Simulation summary

Calculations on Tl₂HgSnSe₄ in I4̄2m, #121 with DD-r²SCANH with spin-orbit coupling yield a DD-r2SCANH minimum direct gap minus fundamental gap of 0.00 eV.

Calculations on LiScSi₂O₆ in C2/c, #15 with DD-r²SCANH yield a DD-r2SCANH minimum direct gap minus fundamental gap of 0.13 eV.

Calculations on YBiO₂I₂ in P4mm, #99 with DD-r²SCANH with spin-orbit coupling yield a DD-r2SCANH minimum direct gap minus fundamental gap of 0.23 eV.

Calculations on Na₂Zn(SeO₄)₂·2H₂O in P1̄, #2 with DD-r²SCANH with spin-orbit coupling yield a DD-r2SCANH minimum direct gap minus fundamental gap of 0.20 eV.

Calculations on magnesite (MgCO₃) with DD-r²SCANH yield a DD-r2SCANH minimum direct gap minus fundamental gap of 0.45 eV.

Calculations on Mg(HSO4)2 in P21/c with DD-r²SCANH yield a DD-r2SCANH minimum direct gap minus fundamental gap of 0.06 eV.

With DD-r²SCANH with spin-orbit coupling, we obtain for Cu₃ScS₃ in P3̄1m, #162 a DD-r2SCANH minimum direct gap minus fundamental gap of 0.13 eV.

With DD-r²SCANH with spin-orbit coupling, we obtain for TlGaO2 in R32 a DD-r2SCANH minimum direct gap minus fundamental gap of 0.14 eV.